Within HSE06 hybrid DFT, rhombohedral ScZn2LiO4 (R-3m, no. 166) is found to have a computed band gap of 4.1 eV.